Computed values

1. Al3C (R-3m), (10-14) surface: r2SCAN (remark: on (10−14), next to Al) E_ads(dissociated H2, adjacent fragments, r2SCAN) -0.26 eV
2. Ti3V2Si3 (P6_3/mcm, No. 193): r2SCAN mean formation energy of a set of vacancies 2.83 eV
3. Si(SO4)2 (P2_1/c, No. 14), carriers: electrons: HSE06 min[E_CB2(k) − E_CB1(k)] for k near the CBM (HSE06, up to 5 eV) 1.45 eV
4. ZnBe4S5 (Cmc2_1, No. 36): r2SCAN interband spacing to the next-higher band at the electron band edge 0.10 eV, minimum splitting between the top two valence bands near the VBM 0.00 eV, effective hole mass m_h* along the direction of smallest mass 0.89 m₀, hole effective mass in the heaviest direction 1.45 m₀, splitting between the spin-up and spin-down valence band maxima 0.00 eV, energy separation to the next band at the valence band maximum 0.00 eV